DFT results

At the HISS level, an N vacancy with added OH near the interface of Si3N4 on the polar faces of GaN (Si₃N₄/GaN interface 1, gallium-polar (0001) orientation of the GaN, 1.4 Å into the GaN) (remark: one site in one model; a metastable level in HSE06; the passivant doesn't stay bonded at the defect; includes a wider rearrangement of the stack; the same calculation in HSE06 missed its lab check) shows a thermodynamic charge transition level ε(+2/+1) referenced to the GaN valence band maximum of 3.38 eV and a thermodynamic charge transition level ε(+1/0) referenced to the GaN valence band maximum of 1.26 eV.
At the HISS level, near-interfacial oxygen vacancy in the HfO₂/GaN(0001) system (0.8 Å inside the a-HfO₂ layer, measured from interface 1 with the Ga-face (0001) of GaN, site bonded to 1 Ga atoms and 2 Hf atoms) (remark: one site in one model; a metastable level in HSE06; includes a wider rearrangement of the stack; not converged with the cell's size; a lower structure may be missing; the same calculation in HSE06 missed its lab check) shows a thermodynamic charge transition level ε(+2/+1) referenced to the GaN valence band maximum of 2.42 eV.
At the HSE06 level, a V_N–2H complex near the Al₂O₃/GaN(0001) interface (Al₂O₃/GaN interface 1, gallium-polar (0001) orientation of the GaN, 1.5 Å into the GaN) (remark: one site in one model; one charge is only metastable; an unsure charge correction; this method missed its lab check) shows a thermodynamic charge transition level ε(-1/-3) referenced to the GaN valence band maximum of 3.81 eV and a thermodynamic charge transition level ε(-2/-3) referenced to the GaN valence band maximum of 3.78 eV.
At the r²SCAN level, an Al vacancy near the interface of pseudomorphic Al0.25Ga0.75N on GaN(0001) (1.0 Å into the Al0.25Ga0.75N from interface 2, the N face, (000-1), of GaN against Al0.25Ga0.75N, at a site bonded to 4 N) (remark: one site in one model; the same calculation in HSE06 missed its lab check) shows a thermodynamic charge transition level ε(0/-1) referenced to the GaN valence band maximum of 0.94 eV, a thermodynamic charge transition level ε(-1/-2) referenced to the GaN valence band maximum of 1.30 eV and a thermodynamic charge transition level ε(-2/-3) referenced to the GaN valence band maximum of 1.70 eV.